crystal & theory & Y phonon band center [cm^-1] & In phonon band center [cm^-1] & O phonon band center [cm^-1] \\
\hline
h-YInO$_{3}$ & DFT (r2SCAN) & 185 & 180 & 414 \\